Calculated properties

## product complex (PC) for the ligand exchange Al(C₂H₅)₃(g) + Al(CH₃)₃(g) → Al(C₂H₅)₂(CH₃)(g) + Al(C₂H₅)(CH₃)₂(g), singlet state
r2SCAN-D4//ωB97X-D3(BJ) results
remark: not checked against measurements
relative enthalpy ΔH at 298 K (isolated reactants taken as zero): -99.6 kJ/mol

## product complex (PC) for the ligand exchange ZrF₄(g) + AlH(CH₃)₂(g) → ZrHF₃(g) + Al(CH₃)₂F(g), singlet state
r2SCAN-D4//ωB97X-D3(BJ) results
remark: not checked against measurements
relative enthalpy ΔH at 298 K (isolated reactants taken as zero): -117.6 kJ/mol

## reactant-side complex in the gas-phase protolytic ligand exchange ScCl₃ + (CH₃)₂NNH₂ → Sc(CH₃N(CH₃)NH)Cl₂ + HCl, singlet state
PBE0-D3(BJ)//ωB97X-D3(BJ) results
remark: not checked against measurements
relative enthalpy ΔH at 298 K (isolated reactants taken as zero): -177.7 kJ/mol

## intermediate of the gas-phase ligand exchange Cu(iPr-amd) + AlH(CH3)2 → CuH + Al(iPr-amd)(CH3)2, singlet, with both the old and the new bonds; iPr-amd: N,N'-diisopropylacetamidinate
PBE0-D3(BJ)//ωB97X-D3(BJ) results
remark: not checked against measurements
relative enthalpy ΔH at 298 K (isolated reactants taken as zero): -268.6 kJ/mol

## the reactant complex of the gas-phase protolysis AlCl3 + HI → AlCl2I + HCl, singlet
PBE0-D3(BJ)//ωB97X-D3(BJ) results
remark: not checked against measurements
relative enthalpy ΔH at 298 K (isolated reactants taken as zero): -38.6 kJ/mol

## entrance-channel complex of the gas-phase WOF₄ + HCOOH → WO(HCOO)F₃ + HF protolysis, singlet state
r2SCAN-D4//ωB97X-D3(BJ) results
remark: not checked against measurements
relative enthalpy ΔH at 298 K (isolated reactants taken as zero): -86.6 kJ/mol

## reactant complex of the gas-phase reaction Mo(MeCp)(CO)2(NO) + Si(NH2)4 → Mo(NH2)(CO)2(NO) + Si(NH2)3(cyclo[C(CH3)CHCHCHCH]), singlet; second reactant: a molecular model of an amino group; surface modeled: silicon nitride
PW6B95-D3(BJ)//ωB97X-D3(BJ) results
remark: not checked against measurements
relative enthalpy ΔH at 298 K (isolated reactants taken as zero): -22.9 kJ/mol

## product complex of the gas-phase reaction Hf(CH3O)(MeCp)2(CH3) + HOSiH2OSiH2OH → Hf(OSiH2OSiH2OH)(MeCp)2(CH3) + CH3OH, singlet; second reactant: a molecular model of a pair of neighbouring silanols; surface modeled: silica
ωB97M-V//ωB97X-D3(BJ) results
remark: not checked against measurements
relative enthalpy ΔH at 298 K (isolated reactants taken as zero): -83.5 kJ/mol

## intermediate complex in the ligand exchange NbF₅ + Al(CH₃)₃ → Nb(CH₃)F₄ + Al(CH₃)₂F in the gas phase, in the singlet state, with the new bonds and those yet to be cleaved
r2SCAN-D4//ωB97X-D3(BJ) results
remark: not checked against measurements
relative enthalpy ΔH at 298 K (isolated reactants taken as zero): -105.7 kJ/mol

## gas-phase complex formed between HfI₄ and Si(OOH)(OSiH₃)₃ before they react to yield Hf(OOSi(OSiH₃)₃)I3 and HI, singlet; second reactant: a molecular model of a hydroperoxide; surface modeled: silica
r2SCAN-D4//ωB97X-D3(BJ) results
remark: not checked against measurements
relative enthalpy ΔH at 298 K (isolated reactants taken as zero): -59.4 kJ/mol

## the reactant complex of the gas-phase abstraction WOF4 + CH3 → WOF3 + CH3F, doublet
ωB97M-V//ωB97X-D3(BJ) results
remark: not checked against measurements; strong spin-orbit coupling is left out
relative enthalpy ΔH at 298 K (isolated reactants taken as zero): -26.3 kJ/mol

## the product complex of the gas-phase protolysis Ir(CH2CHCH2)(CO)3 + HCOOH → Ir(HCOO)(CO)3 + CH3CHCH2, singlet
PW6B95-D3(BJ)//ωB97X-D3(BJ) results
remark: not checked against measurements
relative enthalpy ΔH at 298 K (isolated reactants taken as zero): -55.9 kJ/mol

## reactant complex of the gas-phase reaction HfCp2Cl2 + SiH(OSiH3)3 → Hf(Si(OSiH3)3)CpCl2 + CpH, singlet; second reactant: a molecular model of a hydride; surface modeled: silica
r2SCAN-D4//ωB97X-D3(BJ) results
remark: not checked against measurements
relative enthalpy ΔH at 298 K (isolated reactants taken as zero): -22.9 kJ/mol

## the product complex of the gas-phase ligand exchange RhF6 + SiH2Cl2 → RhClF5 + SiH2ClF, quartet
r2SCAN-D4//ωB97X-D3(BJ) results
remark: not checked against measurements
relative enthalpy ΔH at 298 K (isolated reactants taken as zero): -107.5 kJ/mol

## reactant complex of the gas-phase reaction Ru(C6H6)(chd) + Si(O)(OSiH3)3 → Ru(cyclo[CH2CHCHCHCHCH])(C6H6) + Si(OH)(OSiH3)3, doublet; second reactant: a molecular model of a non-bridging oxygen, which is an Si-O radical; surface modeled: silica; chd: 1,3-cyclohexadiene
ωB97M-V//ωB97X-D3(BJ) results
remark: not checked against measurements
relative enthalpy ΔH at 298 K (isolated reactants taken as zero): -210.2 kJ/mol

## reactant complex of the gas-phase ligand exchange IrCp(CO)2 + AlCl3 → IrCl(CO)2 + AlCpCl2, singlet state
PW6B95-D3(BJ)//ωB97X-D3(BJ) results
remark: not checked against measurements
relative enthalpy ΔH at 298 K (isolated reactants taken as zero): -126.7 kJ/mol

## reactant complex of the gas-phase ligand exchange Mo(N(CH3)2)4 + Al(CH3)2Cl → Mo(N(CH3)2)3Cl + Al(N(CH3)2)(CH3)2, singlet state
PW6B95-D3(BJ)//ωB97X-D3(BJ) (ωB97X-V for some structures) results
remark: not checked against measurements
relative enthalpy ΔH at 298 K (isolated reactants taken as zero): -136.2 kJ/mol

## gas-phase complex formed between MoO₂Br₂ and cyclic NHSiH₂NHSiH₂ before they react to yield MoO₂(NHSiH₂NHSiH₂Br)Br, singlet; second reactant: a molecular model of a silazane ring of two Si; surface modeled: silicon nitride
r2SCAN-D4//ωB97X-D3(BJ) results
remark: not checked against measurements; a structure keeps a stray imaginary mode
relative enthalpy ΔH at 298 K (isolated reactants taken as zero): -48.3 kJ/mol

## product complex (PC) for the ligand exchange TaCl₅(g) + AlH₃(g) → TaHCl₄(g) + AlH₂Cl(g), singlet state
r2SCAN-D4//ωB97X-D3(BJ) results
remark: not checked against measurements
relative enthalpy ΔH at 298 K (isolated reactants taken as zero): -147.1 kJ/mol

## reactant complex of the gas-phase ligand exchange Mo(CH2CHCH2)Cp(CO)2 + AlH3 → MoH(CH2CHCH2)(CO)2 + AlH2Cp, singlet state
ωB97M-V//ωB97X-D3(BJ) results
remark: not checked against measurements
relative enthalpy ΔH at 298 K (isolated reactants taken as zero): -57.0 kJ/mol

## reactant complex of the gas-phase reaction Si(CH3)3(N(CH3)2) + C6H5OH → Si(CH3)3(OC6H5) + HN(CH3)2, singlet; second reactant: a molecular model of a phenolic hydroxyl; surface modeled: an oxidised carbon mask, or a resist
r2SCAN-D4//ωB97X-D3(BJ) results
remark: not checked against measurements
relative enthalpy ΔH at 298 K (isolated reactants taken as zero): -41.7 kJ/mol

## the reactant complex of the gas-phase protolysis Ir(MeCp)(cod) + HCOOH → Ir(HCOO)(cod) + MeCpH, singlet; MeCpH: 1-methylcyclopentadiene, cod: 1,5-cyclooctadiene
PBE0-D3(BJ)//ωB97X-D3(BJ) results
remark: not checked against measurements
relative enthalpy ΔH at 298 K (isolated reactants taken as zero): -36.8 kJ/mol

## pre-reactive complex of the abstraction InCl₃ + SiH₃ → InCl₂ + SiH₃Cl in the gas phase, doublet spin state
PW6B95-D3(BJ)//ωB97X-D3(BJ) results
remark: not checked against measurements
relative enthalpy ΔH at 298 K (isolated reactants taken as zero): -49.3 kJ/mol

## the product complex of the gas-phase ligand exchange TaBr5 + Al(C2H5)3 → Ta(C2H5)Br4 + Al(C2H5)2Br, singlet
PBE0-D3(BJ)//ωB97X-D3(BJ) results
remark: not checked against measurements
relative enthalpy ΔH at 298 K (isolated reactants taken as zero): -125.5 kJ/mol

## product complex (PC) of Si(CH₃)₃(OCH₃)(g) + Si(O)(OSiH₃)₃(g) → Si(CH₃)₃(OCH₂)(g) + Si(OH)(OSiH₃)₃(g), doublet; second reactant: a molecular model of a non-bridging oxygen, which is an Si-O radical; surface modeled: silica
ωB97M-V//ωB97X-D3(BJ) results
remark: not checked against measurements
relative enthalpy ΔH at 298 K (isolated reactants taken as zero): -145.8 kJ/mol

## intermediate of the gas-phase silylation Ir(acac)(CO)2 + Si2H6 → Ir(SiH3)(CO)2 + SiH3OC(CH3)(CHC(CH3)(O)), singlet, whose only reacting bonds are the old Ir-O and the new Ir-Si; acac: acetylacetonate
r2SCAN-D4//ωB97X-D3(BJ) results
remark: not checked against measurements
relative enthalpy ΔH at 298 K (isolated reactants taken as zero): -60.2 kJ/mol

## product complex (PC) for the ligand exchange GaF₃(g) + Al(C₂H₅)₃(g) → Ga(C₂H₅)F₂(g) + Al(C₂H₅)₂F(g), singlet state
r2SCAN-D4//ωB97X-D3(BJ) results
remark: not checked against measurements
relative enthalpy ΔH at 298 K (isolated reactants taken as zero): -331.8 kJ/mol

## MoCl₅···SiH(NH₂)₃ reactant complex on the gas-phase pathway to MoHCl₄ + SiCl(NH₂)₃, doublet; second reactant: a molecular model of a hydride on nitride; surface modeled: silicon nitride
r2SCAN-D4//ωB97X-D3(BJ) results
remark: not checked against measurements
relative enthalpy ΔH at 298 K (isolated reactants taken as zero): -100.3 kJ/mol

## reactant complex of the gas-phase oxidative addition Ru(CH3)Cp(CO) + HI → RuH(CH3)CpI(CO), singlet state
PBE0-D3(BJ)//ωB97X-D3(BJ) results
remark: not checked against measurements
relative enthalpy ΔH at 298 K (isolated reactants taken as zero): -78.8 kJ/mol

## reactant complex of the gas-phase ligand exchange Ni(CH2CHCH2)Cp + Al(CH3)2Cl → NiCpCl + Al(CH2CHCH2)(CH3)2, singlet state
PBE0-D3(BJ)//ωB97X-D3(BJ) results
remark: not checked against measurements; spin-contaminated
relative enthalpy ΔH at 298 K (isolated reactants taken as zero): -33.4 kJ/mol

## reactant complex of the gas-phase reaction HfCpCl3 + Si(OH)2(OSiH3)2 → Hf(OSi(OH)(OSiH3)2)CpCl2 + HCl, singlet; second reactant: a molecular model of a geminal silanol; surface modeled: silica
ωB97M-V//ωB97X-D3(BJ) results
remark: not checked against measurements
relative enthalpy ΔH at 298 K (isolated reactants taken as zero): -68.3 kJ/mol

## intermediate complex in the ligand exchange B(CH₃)₃ + AlH₃ → BH(CH₃)₂ + AlH₂(CH₃) in the gas phase, in the singlet state, with the new bonds and those yet to be cleaved
PBE0-D3(BJ)//ωB97X-D3(BJ) results
remark: not checked against measurements
relative enthalpy ΔH at 298 K (isolated reactants taken as zero): -84.5 kJ/mol